Calculated properties

At the r2SCAN level, the V_O+H complex in a-GaSnO with Ga:Sn = 1:1 (site-averaged value) (remark: a learned potential made the glass; not checked against measurements; the RPA puts such levels lower in energy; some of its traps are shallow in r2SCAN, and may ionise in a larger cell; at some sites another trap is over 1 eV lower) shows a transition level ε(+/-) measured down from the CBM of -0.74 eV and a (+1/-1) charge transition level below the conduction band minimum, after any downhill hop in each charge state of -0.89 eV.
According to B2GP-PLYP-D3(BJ)//ωB97X-D3(BJ), the gas-phase dissociative ionization e⁻ + MgCp(OtBu) → Mg(OtBu)⁺ (rearranged) + Cp + 2 e⁻ (remark: not checked against measurements) has an E$_{th}$ (thermochemical, 0 K) of 10.66 eV.
According to harmonic transition-state theory on r2SCAN+rVV10//rev-vdW-DF2, the reaction Zr(CH3)2Cp2* → Zr(CH2)(CH3)Cp2* + H* on Al-terminated D023-ZrAl3(110) (remark: the same calculation in rev-vdW-DF2 missed its lab check on barriers; the barrier may be too low, as DFT didn't follow the whole path) has a 200 °C forward rate constant, log10(k/s⁻¹) of 3.0, a 300 °C forward rate constant, log10(k/s⁻¹) of 4.8, a 400 °C forward rate constant, log10(k/s⁻¹) of 6.0, a log10 of the reverse rate constant in s⁻¹ at 300 °C, per site at unit coverages of -2.1 and a base-10 logarithm of the reactive sticking coefficient at 300 °C of -6.6.
At the r2SCAN level, Au solute at the Σ19 (116)/[1-10] symmetrical tilt grain boundary of bcc Mo (lowest-energy site, one solute atom per 0.61 nm²) shows a minimum Au-Mo distance from the solute of 2.74 Å, a net Bader charge of the Au solute of -0.97 e and a volume of the Voronoi polyhedron around the Au solute of 19.6 Å3.
At the r2SCAN level, the 12 Zn atoms in amorphous In-Ga-Zn oxide (In:Ga:Zn = 1:4:1) (defect-free, quenched sample 6) (remark: not checked against measurements; a learned potential made the glass) shows an initial-state ΔBE(Zn 1s), avg. of the 9 atoms bonded to 4 O vs. avg. of all Zn of 0.01 eV and an initial-state ΔBE(Zn 1s), avg. of the 3 atoms bonded to 5 O vs. avg. of all Zn of -0.01 eV.
According to PBEsol ΔSCF on r2SCAN+rVV10 geometries, a C atom (bonded to 3 H and C) of intact adsorbed EtCOOH on hydroxylated m-ZrO$_2$(-111) at a bridging OH coverage of 4.5 nm⁻² (adsorption density 0.75 nm⁻²) (remark: its lab check passed, but had no case like this; at best metastable, as a reacted form is lower; a bond of the surface opens) has a binding energy E$_b$ of the carbon 1s level with respect to the vacuum level of the surface without adsorbates (calibrated to one measured line) of 289.88 eV.
At the r2SCAN on r2SCAN+rVV10 geometries level, a C atom (in C5H7O2; bonded to 3 H and C; one of 2 alike) of reacted acetylacetone (enol) (split into C5H7O2 (on Y) and H (on O)) on clean bixbyite Y$_2$O$_3$(111) surface (adsorption density 0.52 nm⁻²) (remark: other products may be lower) shows a Q$_{Bader}$ of C (ground state) of -0.05 e, a Bader charge on C in the core-hole state, including the charge of the hole of -1.13 e and an extra electrons in the adsorbate's Bader volumes with the core hole relative to the ground state (overestimate of charge transfer) of 0.13.
At the harmonic transition-state theory on r2SCAN+rVV10//rev-vdW-DF2 level, RuCl4* → RuCl3* + Cl* on Ru/Si-terminated RuSi(110) (CsCl-type) with 14.4 Si per nm² already adsorbed (0.97 nm² cell) (remark: the same calculation in rev-vdW-DF2 missed its lab check on clean surfaces' barriers; the surface itself rearranges; the layer rearranges into a higher form than its reference, and a lower one may exist; an adsorbed state may be short-lived; no saddle was found on the path; may be bound too weakly, as this method favours another spin; further bonds break past the saddle) shows a log10 of the reverse rate constant in s⁻¹ at 300 °C, per site at unit coverages of -26.1.
At the level of a mean-field microkinetic model on optB88-vdW//rev-vdW-DF2 (worse than guessing on published processes), thermal ALD of Ni on Ni(111) from NiCl2, then HCHO (doses: 10 Pa for 2 s then 100 Pa for 10 s, with 5 s purges) (remark: this model missed its lab check; growth may be false or begin too cold, as the functionals may put it too far downhill; saturation is unsure, as dense layers rebuild the surface; no growth of Ni) shows a net growth per cycle (GPC) of Ni at 100 °C of 0.00 atoms/nm² and a net growth per cycle (GPC) of Ni at 200 °C of 0.10 atoms/nm².
According to LAK on r2SCAN+rVV10 geometries, 2H-phase MoTe$_2$ (P63/mmc) with 2% Re-for-Mo substitution (dopant concentration 2.6×10²⁰ cm⁻³) (3D bulk layered phase, charge-neutral ordered dopants, undoped r2SCAN+rVV10 cell, mm2 dopant site, no spin-orbit) (remark: not checked against measurements; another form is close in energy, and other methods may prefer it) has a VBM shift upon doping, with host-core alignment of -0.011 eV, a valence-band-edge spectral weight after doping of 98 %, a projection of the VBM state onto Re of 2.9 %, an energy of the minority-spin valence band edge relative to the majority-spin edge of 0.018 eV, an E$_C$(doped) − E$_C$(undoped) with the host cores aligned of -0.002 eV and a spectral weight retained by the conduction band edge of 95 %.
At the PBE0-D3(BJ)//ωB97X-D3(BJ) level, the gas-phase dissociation CoFCl(tmeda) → CoF(tmeda) + Cl (tmeda: tetramethylethylenediamine) (remark: not checked against measurements) shows a bond cleavage energy at 0 K of 4.61 eV.
According to DD-r2SCAN, Mg on Ti's site in rutile TiO2 [P42/mnm] (net spin 0 μB at charge 0 and 1 μB at charge -1, in a metastable form at charge -1) (remark: the same atoms are lower as another defect; one charge is never the lowest (negative U); depends on the cell's size; the host also self-traps holes; such values missed their lab check) has a vertical optical emission energy, defect to valence band, charge -1 before capture of 2.15 eV.